Calculated properties

DFT-r2SCAN run on Al₂Ga₂NiO₈ [C2/m, #12], non-spin-polarized finished: calculated direct band gap = 1.26 eV
DFT-r2SCAN run on CoNaH₄ [P4/mmm, #123] (remark: the crystal is unstable) finished: average H₂ desorption energy for complete release = 0.06 eV per molecule
DFT-r2SCAN run on FeMnLaS₄ [Imma, #74] finished: net magnetic moment μ = 0.00 μB per atom
r2SCAN+U+rVV10 run on Co₂Sb₂O₅ [P-1, #2] (remark: the magnetic order is undecided) finished: net magnetic moment μ = 0.08 μB per atom
r2SCAN+DMFT at 600 K with a fixed double counting, paramagnetic run on Mn₃V₂Ge [P6₃/mmc, #194] finished: paramagnetic DMFT band gap = 0.0 eV, largest DMFT instantaneous on-site magnetic moment (z component) = 2.30 Bohr magnetons, largest screened local moment along one axis from paramagnetic DMFT = 1.20 Bohr magnetons
DFT-r2SCAN run on RaSnWO6 [Pc], no spin finished: ρ = 7.07 g/cm³, atomization energy per atom = 5.70 eV/atom
DFT-r2SCAN run on Sc3Sn4B [P-1] finished: ρ = 6.13 g/cm³, E_compound − E_competing phases = 85 meV/atom, atomization energy per atom = 4.44 eV/atom, electronic density of states at the Fermi level N(E_F) = 0.59 per eV per atom
DFT-r2SCAN run on Cu₂SiS₃ [Imm2, #44] finished: ρ = 3.99 g/cm³, E_compound − E_competing phases = 17 meV/atom, atomization energy per atom = 4.09 eV/atom; vs observed: Cu2SiS3 (hexagonal (wurtzite), P63mc): density = 3.81 g/cm³ (experimental, not X-ray)
DFT-r2SCAN run on (100) MoTi surface [Pm-3m, #221] finished: surface formation energy = 2.22 J/m²
r2SCAN+rVV10 run on WSe₅ [P1, #1] finished: mean atomic volume = 24.1 Å³ per atom
DFT-r2SCAN run on Sc7N [P-3m1] (remark: the magnetic order is undecided) finished: net magnetic moment μ = 0.43 μB per atom
DFT-r2SCAN run on Nb₃N [Pnma, #62] finished: ρ = 8.04 g/cm³, E_compound − E_competing phases = 76 meV/atom, atomization energy per atom = 6.73 eV/atom, electronic density of states at the Fermi level N(E_F) = 0.30 per eV per atom
r2SCAN+rVV10 run on Ni₂TlTe₃ [P-3m1, #164] finished: net magnetic moment μ = 0.00 μB per atom
DFT-r2SCAN run on Fe₅N [C2/m, #12] finished: max. atomic moment = 2.69 Bohr magnetons, volume magnetization μ_0M = 2.35 T, magnitude of the spin polarization at the Fermi level = 28 %, min(E_non-FM) − E_FM = 161 meV per magnetic atom
DFT-r2SCAN run on CrY₆Ge [Pmc2₁, #26] finished: ρ = 4.66 g/cm³, E_compound − E_competing phases = 91 meV/atom, atomization energy per atom = 4.23 eV/atom, electronic density of states at the Fermi level N(E_F) = 0.72 per eV per atom
DFT-r2SCAN run on Ti₃GaN₄ [R-3m, #166] finished: mean atomic volume = 9.5 Å³ per atom